DFT results

| compound | symmetry | theory | computed band gap [eV] |
|---|---|---|---|
| Ba2MgB2S6 | C2/m | TASK | 2.93 |